Calculated properties

Task: estimate the r2SCAN meta-GGA result for CuMnO2 in C2/m, no. 12.
Answer: shear modulus 45 GPa and Young's modulus 121 GPa

Task: estimate the r2SCAN meta-GGA result for CdSO4 in I-42m, no. 121.
Answer: shear modulus 33 GPa and Young's modulus 88 GPa

Q: What does DFT (PBE) give for CePt3 in Pm-3m, no. 221?
A: The shear modulus is 65.6 GPa and the Young's modulus is 175 GPa.

Task: estimate the r2SCAN meta-GGA result for Eu3SiO5 in I4/mcm, no. 140.
Answer: shear modulus 55 GPa and Young's modulus 140 GPa

Q: What does r2SCAN meta-GGA give for half-Heusler TaFeSb?
A: The shear modulus is 99 GPa and the Young's modulus is 253 GPa.

Q: What does r2SCAN meta-GGA give for LuIr2Si2 in P4/nmm, no. 129?
A: The shear modulus is 66 GPa and the Young's modulus is 177 GPa.

Q: What does r2SCAN meta-GGA give for V6PtAu in Pm-3, no. 200 (no spin)?
A: The shear modulus is 99 GPa and the Young's modulus is 259 GPa.

Q: What does r2SCAN meta-GGA give for Th2SnN2Br in I4/mmm, no. 139?
A: The shear modulus is 36 GPa and the Young's modulus is 91 GPa.

Task: estimate the r2SCAN+rVV10 result for Sm2MgN4S in P4/nmm, no. 129.
Answer: shear modulus 28.6 GPa and Young's modulus 70 GPa

Q: What does r2SCAN meta-GGA give for Hf2Zr2In in I4/mmm, no. 139?
A: The shear modulus is 45 GPa and the Young's modulus is 118 GPa.

Q: What does r2SCAN+rVV10 give for TlAgO2 in R-3m, no. 166?
A: The shear modulus is 16 GPa and the Young's modulus is 45 GPa.

Q: What does DFT (PBE) give for NdIr2B2 in Fddd, no. 70?
A: The shear modulus is 52 GPa and the Young's modulus is 143 GPa.